compound  system  functional  remark  result
freestanding HfO2 membrane with (001) faces and 6 cation layers, derived from the antipolar orthorhombic Pbca polymorph  indexed on a 10.0 × 5.2 × 5.0 Å cell, clean surfaces, 1 Al substituting for Hf and 1 interstitial H per 52 Å² cell, dopants in the subsurface cation layer  LDA on r2SCAN+rVV10 geometries  the same calculation in r2SCAN+rVV10 missed its lab check; includes a lasting rearrangement of the host; includes a move of the H to the surface  dopant segregation energy referenced to the central layers of the film (negative values favour segregation) -1.699 eV per Al
Σ5 (210)[001] symmetric tilt grain boundary in L12 Al3Sc  T = 0 K, tension ⊥ GB, fixed transverse cell, 56-site bicrystal, min. width 4.1 Å, GB–GB distance 13 Å, E_cut = 450 eV  r²SCAN  -  average of the two in-plane normal stresses at the normal-stress maximum, tension positive 5.7 GPa; shear traction on the boundary plane at the peak normal stress 0.0 GPa
single adatom of Ru at a step of type A (square microfacet) on Au(111)  -  PBEsol  the same calculation in r2SCAN+rVV10 missed its lab check on barriers; the adatom is metastable, as it's lower once it enters or rearranges the surface  energy barrier for adatom hops across the upper terrace 0.154 eV; migration barrier along the step bottom, by hopping 0.785 eV; energy barrier for an adatom at the upper step edge to hop down to the lower terrace 0.751 eV; Ehrlich–Schwoebel barrier for hopping (step-descent saddle energy minus terrace saddle energy) 0.468 eV; exchange barrier for interlayer transport down the step, measured from the upper-edge site 0.003 eV; ES barrier for descent by exchange, E_saddle(step) − E_saddle(terrace) -0.280 eV
a-ZrO2/a-Al2O3 stack  Al atom (bonded to 4 O at 1.74 to 1.83 Å; 2.9 Å from the defect's centre; 1.7 Å into the amorphous Al2O3 from the interface) at an O vacancy (charge +2; 0.9 Å into the amorphous Al2O3 from the interface) in a stack  PBEsol ΔSCF on HSE06 geometries  atoms' shifts narrowly missed their lab check; one small model of the interface; includes a wider rearrangement of the stack; atoms move off their sites; the frozen core made Al's shifts 12% off in test molecules  ΔE_B(Al 2p) referenced to the average line position inside the a-Al2O3 layer without the defect 0.52 eV; ΔE_init(Al 2p) relative to the mean binding energy inside defect-free a-Al2O3 0.68 eV; screening contribution to the Al 2p binding-energy shift with respect to the average inside the a-Al2O3 without the defect -0.16 eV